First-principles data

At the r2SCAN+rVV10 level, orthorhombic CaMoO₃ shows a largest atomic magnetic moment of 0.85 μ_B, a saturation magnetization of 0.00 T, an abs(P(E_F)) of 0.00 % and an energy by which FM order is favored over the best competing order of -94 meV per magnetic atom.
At the r2SCAN level, SrGePN₃ in Pnma shows an E_form of -0.79 eV/atom.
At the HSE06 level, Ba₂MgO₃ in C2/c shows a calculated bandgap of 5.08 eV.
At the r2SCAN+U level, Lu₂NiO₅ in C2/m shows a calculated density of 8.62 g/cm³ and an energy relative to the most stable decomposition products of 23 meV/atom.
At the r2SCAN level, LiAl₅S₈ in F4̄3m shows a bulk modulus B of 83 GPa.
At the r2SCAN+rVV10 level, CoGa₂Se₃ in Pm shows a calculated density of 5.37 g/cm³, an energy relative to the most stable decomposition products of 57 meV/atom, an E_coh of 3.71 eV/atom and a D(E_F) of 0.15 per eV per atom.
At the r2SCAN+rVV10 level, CsTl₂Fe₃O₆ in P2₁ shows a net magnetization μ₀M with unconstrained spin directions of 0.00 T and a net magnetic moment per magnetic atom with unconstrained spin directions of 0.00 μ_B.
At the r2SCAN+rVV10 level, Rh₃V₂O₁₀ in P2₁/c (remark: the magnetic order is undecided) shows a total magnetic moment per atom of 0.07 μB/atom.
According to r2SCAN+rVV10, Co₂Au₂Se₅ in Pm (remark: the magnetic order is undecided) has a total magnetic moment per atom of 0.21 μB/atom.
At the HSE06 without dispersion (on r2SCAN+rVV10's structures) level, Sc2Zr4O8Se2S in P-3m1 (scheme: MBD-FI, parts: layers) shows a HSE06 interlayer binding energy without van der Waals correction of -1.7 meV/Å^2.
At the r2SCAN level, NbCr₄C₃ in R3̄m shows an E_form of -0.12 eV/atom.
According to HSE06, CaBeMn3O8 in R-3m has a largest atomic magnetic moment of 2.72 μ_B, a saturation magnetization of 0.00 T and an energy by which FM order is favored over the best competing order of -2 meV per magnetic atom.
At the r2SCAN+rVV10 level, SnSe₃ in Pnma shows a cell volume per atom of 28.4 Å3/atom.
At the r2SCAN level, the Fe₉Ni₂Pt₅ (100) surface in P4/mmm shows a surface energy of 2.25 J m-2.
According to HSE06, BaReO3 in Pm-3m has an E_form of -2.14 eV/atom.
At the r2SCAN level, Al₆Ge in Amm2 shows a cell volume per atom of 17.2 Å3/atom.